Simulation summary

## NiAl (space group Pm3̄m), decohesion at a (110) layer of copper atoms substituting for nickel, areal density of Cu 2.16 per nm² (1 every 4 planar primitive cells), neutral cell, cut across a 2.02 Å interlayer gap, mixed Ni/Al termination on each face
r2SCAN results
cohesive stress at a rigid separation of 2.2 Å: 3.41 GPa

## Y (space group P6₃/mmc), decohesion between adjacent (101̄0) planes, interlayer spacing 2.13 Å at the cleavage plane
r2SCAN results
remark: a lower, probably false magnetic state was set aside
cohesive stress at a rigid separation of 0.15 Å: 3.30 GPa
cohesive stress at a rigid separation of 0.3 Å: 5.58 GPa
cohesive stress at a rigid separation of 0.45 Å: 7.01 GPa
cohesive stress at a rigid separation of 0.6 Å: 7.93 GPa
cohesive stress at a rigid separation of 0.8 Å: 8.70 GPa
cohesive stress at a rigid separation of 1.05 Å: 9.05 GPa